First-principles data

formula  symmetry  case  theory  remark  result
formation of Ru(OH)2F4 from RuOF4 and H2O via gas-phase addition  -  -  r2SCAN-D4//ωB97X-D3(BJ)  not checked against measurements; spin-contaminated  ΔH‡ (298 K, triplet path, vs. separated reactants) 73.5 kJ/mol
bare Mo(110)  -  reaction [C4H9S]* + Mo(C6H6)2 → [C4H9S]Mo(C6H6)* + C6H6 at a full inhibitor layer of butanethiol (bound by BuSH → C4H9S* + ½ H2; 5.9 per nm²), 1.54 nm² cell, gas at 10 Pa  transition-state theory on rev-vdW-DF2//r2SCAN+rVV10  not checked against measurements; a structure isn't fully relaxed; from a constrained structure, not a true saddle; with estimated vibrations  log k (base 10, k in s⁻¹) for the surface reaction from the adsorbed state at 250 °C -53.2
zinc-blende AlAs  F-43m  Be on Al's site, charge -1  DFT-r2SCAN  -  isotropic on-site force constant of Be 6.4 eV/Å²
amorphous oxide of In and Ga in the atomic ratio 1:1  -  In atom (with a share of the trapped electrons; neighbours O at 2.06, 2.11 and 2.17 Å; nearest metal In at 2.70 Å; 5.11 Å from the defect) at interstitial H (charge -1; as a hydroxyl; nearest metals In at 2.6 Å, In at 2.7 Å, Ga at 2.8 Å, In at 2.8 Å and In at 3.0 Å)  LAK on r2SCAN geometries  such values missed their lab check, which had only other elements; a learned potential made the glass; the structure isn't a minimum in HSE06; metals trap two of the electrons, and in HSE06 such forms are almost never as stable as charge +1; includes a lasting rearrangement of the glass  quadrupole coupling constant C_Q of ¹¹⁵In -347 MHz; electric-field-gradient (EFG) asymmetry η 0.79
cubic scandia  -  migration of the N_O–Vac_O pair, path: the lowest for long-range travel, charge +1  DFT-HSE06  not checked against measurements  barrier height for migration 1.51 eV
the gas-phase dissociative ionization e⁻ + Hf(SiH3)(OMe)3 → Hf(OMe)3⁺ + SiH3 + 2 e⁻  -  -  ωB97M-V//ωB97X-D3(BJ)  not checked against measurements  0 K thermochemical limit for the reaction 8.90 eV
bilayer of a-Al2O3 on top of a-InGaZnO4  -  O atom (bonded to 1 Ga at 1.97 Å, 1 Zn at 2.09 Å and 2 In at 2.11 to 2.45 Å; 1.2 Å from the defect's centre; 6.8 Å into the amorphous InGaZnO4 from the interface) at an O vacancy (charge +2; 6.4 Å into the amorphous InGaZnO4 from the interface) in a stack  r2SCAN ΔSCF on HSE06 geometries  atoms' shifts narrowly missed their lab check; one small model of the interface; includes a wider rearrangement of the stack; atoms move off their sites; the defect has rebonded away from its first site  O 1s binding energy shift relative to the average inside the defect-free amorphous InGaZnO4 0.97 eV
the gas-phase ion-pair formation e⁻ + TaF2(NH2) → TaF2⁺ + NH2⁻ + e⁻  -  -  B2GP-PLYP-D3(BJ)//ωB97X-D3(BJ)  not checked against measurements  0 K thermochemical limit for the reaction 11.96 eV